Simulation summary

According to r2SCAN+rVV10, the etch step *Zn + *OH + HI(g) → *Zn-I + H2O(g) (HI turning OH into H2O) on hydroxylated wurtzite ZnO(10-10), with 3.0 terminal OH, 3.0 bridging OH and 3.0 H2O per nm² (1.34 nm² cell) has a zero-point correction to the adsorption energy before reaction of 0.04 eV and a zero-point correction to the reaction energy (from the separated reactants to the separated products) of 0.08 eV.
At the r2SCAN+rVV10 level, the reaction Ti(NMe2)4 → Ti(NMe2)3* + NMe2* (dissociative adsorption) on bare Ge(100), with buckled dimers (p(2×2)) (1.28 nm² cell) (remark: a more strongly bound state lies off this path) shows a zero-point correction to the adsorption energy before reaction of 0.06 eV.
At the r2SCAN+rVV10 level, the reaction O-H* + FeCp2 → O-Fe(C5H5)* + CpH (first ligand exchange) on hydroxylated α-Al₂O₃(0001) with 15.3 bridging OH/nm² (1.37 nm² cell) shows a zero-point correction to the adsorption energy before reaction of 0.02 eV and a zero-point correction to the reaction energy (from the separated reactants to the separated products) of -0.11 eV.
At the r2SCAN+rVV10 level, the reaction Ti(NMe2)4 → Ti(NMe2)3* + NMe2* (dissociative adsorption) on AlN(101̄0) surface, no adsorbates or surface termination groups (0.93 nm² cell) shows a zero-point correction to the adsorption energy before reaction of 0.02 eV and a zero-point correction to the reaction energy (from the separated reactants to the product) of -0.01 eV.
According to r2SCAN+rVV10, the ligand transfer O* + TiF4 → O-TiF3* + F*, which hands F to a top Sn atom (originally bonded to 5 O) on (110)-oriented rutile SnO₂ with a bare surface (1.29 nm² cell) (remark: sensitive to the slab's thickness) has a zero-point correction to the adsorption energy before reaction of 0.04 eV and a zero-point correction to the reaction energy (from the separated reactants to the product) of 0.03 eV.
At the r2SCAN+rVV10 level, the reaction Si-H* + Co(iPr-amd)2 → Si-Co(iPr-amd)* + HiPr-amd (ligand exchange on a hydrogen-ended surface; iPr-amd = N,N'-diisopropylacetamidinato) on Si(100)-(2×1), with one H on each dimer atom (1.18 nm² cell) (remark: a structure isn't fully relaxed) shows a zero-point correction to the adsorption energy before reaction of 0.00 eV and a zero-point correction to the reaction energy (from the separated reactants to the separated products) of 0.12 eV.
At the r2SCAN+rVV10 level, the reaction O-H* + Cr(acac)3 → O-Cr(acac)2* + Hacac (first ligand exchange) on hydroxylated α-cristobalite SiO₂(101) with 4.9 single silanols per nm² (1.63 nm² cell) (remark: a structure isn't fully relaxed) shows a zero-point correction to the adsorption energy before reaction of 0.00 eV and a zero-point correction to the reaction energy (from the separated reactants to the separated products) of 0.00 eV.
According to r2SCAN+rVV10, the etch step *Ga + *PH2 + HCl(g) → *Ga-Cl + PH3(g) (HCl turning PH2 into PH3; once the site has reacted with 2 HCl) on GaP(110) at zero adsorbate coverage (1.25 nm² cell) has a zero-point correction to the adsorption energy before reaction of 0.05 eV and a zero-point correction to the reaction energy (from the separated reactants to the separated products) of -0.01 eV.
According to r2SCAN+rVV10, the etch step (*Ge)2SiCl2 + Cl(g) → (*Ge)SiCl3 + *Ge• (Cl• breaking the Si-Ge back bond, from the Si side; once the site has reacted with 1 Cl2) on Si₀.₅Ge₀.₅(100)-(2×1) surface, each dimer atom capped by one Cl (at a site where one Si atom starts bonded to Cl at 2.03, Cl at 2.09, Ge at 2.37, Ge at 2.43 Å, 1.22 nm² cell) (remark: includes the strain of a crowded layer; one random arrangement of the alloy; without the halogen atom's spin-orbit coupling) has a zero-point correction to the adsorption energy before reaction of 0 eV.
At the r2SCAN+rVV10 level, the etch step *GaCl + HCl(g) → *GaCl-Cl + H (on 1 As), where Cl is shared with In (HCl splitting its H-Cl bond; once the site has reacted with 1 HCl) on uncovered In₀.₅Ga₀.₅As (110) crystal face (1.46 nm² cell) (remark: the alloy is an ordered stand-in) shows a zero-point correction to the adsorption energy before reaction of 0.02 eV and a zero-point correction to the reaction energy (from the separated reactants to the product) of 0.03 eV.
According to r2SCAN+rVV10, the etch step *NH + HF(g) → F (on 1 W) + *NH-H (HF splitting its H-F bond; once the site has reacted with 1 HF) on bare tetragonal W2N(001), of the β-Mo2N type (1.46 nm² cell) (remark: the surface is metastable, as it has a lower form) has a zero-point correction to the adsorption energy before reaction of 0 eV and a zero-point correction to the reaction energy (from the separated reactants to the product) of 0.14 eV.
At the r2SCAN+rVV10 level, the reaction O-H* + AsCl3 → O-AsCl2* + HCl (first ligand exchange) on hydroxylated m-HfO₂(1̄11) surface with 2.3 nm⁻² terminal and 2.3 nm⁻² bridging OH (1.31 nm² cell) (remark: includes a rearrangement of the surface; the reference surface relaxed to a lower form; the surface rearranged as it relaxed) shows a zero-point correction to the adsorption energy before reaction of 0.01 eV.
At the r2SCAN+rVV10 level, the etch step SOCl2(g) → Cl (on 2 La) + SOCl (on 1 La and 1 O), with the surface's La-O formed (SOCl2 breaking its S-Cl bond) on bare hexagonal La2O3(0001) (1.20 nm² cell) (remark: the adsorbed state is a chemically bound adduct; the path starts from an adduct) shows a zero-point correction to the adsorption energy before reaction of 0.03 eV.
At the r2SCAN+rVV10 level, the etch step *InF + F2(g) → *InF-F + F (on 1 As), where F is shared with In (F2 splitting its F-F bond; once the site has reacted with 1 F2) on InAs(110) at zero adsorbate coverage (1.57 nm² cell) shows a zero-point correction to the adsorption energy before reaction of 0.02 eV and a zero-point correction to the reaction energy (from the separated reactants to the product) of 0.03 eV.
According to r2SCAN+rVV10, the reaction SnH4(g) → SnH3* + H* (dissociative adsorption; SnH3 goes to the Sn atom and H to the Ge atom) at the two atoms of one dimer (bare Ge and bare Sn) on otherwise hydrogen-terminated Ge(001) 2x1 surface (2.56 nm² cell) has a zero-point correction to the adsorption energy before reaction of 0.03 eV.
According to r2SCAN+rVV10, the etch step *ZrF + HF(g) → *ZrF-F + H (on 1 O), where F is shared with Zr (HF splitting its H-F bond; once the site has reacted with 1 HF) on bare monoclinic ZrO2(001) (1.07 nm² cell) (remark: the surface is metastable, as it has a lower form) has a zero-point correction to the adsorption energy before reaction of 0.05 eV and a zero-point correction to the reaction energy (from the separated reactants to the product) of 0.12 eV.